Computed values

Calculations on a Ga atom (neighbours O at 1.84, 1.88 and 1.88 Å; H at 1.63 Å; nearest metal In at 3.01 Å; 1.62 Å from the defect) at an O vacancy holding two H (charge +2; as one H on metal and a hydroxyl; the missing O was bonded to 1 In, 1 Ga and 1 Zn; nearest metals Ga at 1.6 Å, Zn at 2.0 Å, Zn at 3.0 Å, In at 3.0 Å and In at 3.6 Å) in amorphous InGaZnO4 of low density (5.24 g/cm³) with r2SCAN (remark: such values missed their lab check; a learned potential made the glass) yield a quadrupole interaction constant C_Q of the ⁷¹Ga nucleus of 9.6 MHz and an asymmetry parameter η of the electric field gradient tensor of 0.81.